| crystal | case | functional | remark | result |
|---|---|---|---|---|
| amorphous InGaZnO$_4$ with one O atom replaced by Cl | at an O site originally bonded to Ga at 1.90 Å, Zn at 2.13 Å, In at 2.18 Å, In at 2.25 Å | DD-PBE0 | a learned potential made the glass; not checked against measurements; one site in one model; the ion has left its site, so it's more like an interstitial near a neutral vacancy; includes a lasting rearrangement of the glass | (+1/-1) thermodynamic transition level below the conduction band edge -0.23 eV |
| oxygen interstitial (O_i) in amorphous In-Zn oxide with In:Zn = 1:3 | at a site where it rests at charge 0 as a peroxide ion, with O bonded to Zn at 2.06 Å, Zn at 2.06 Å, In at 2.40 Å, and O bonded to Zn at 1.96 Å, Zn at 2.16 Å, Zn at 2.24 Å | HSE | a learned potential made the glass; not checked against measurements, and a related check on crystals missed; a single hole may be bound too weakly; one site in one model; a lower form of another sort isn't counted | (0/-1) thermodynamic transition level below the conduction band edge -0.34 eV; acceptor ionization energy (0/-1) 2.48 eV |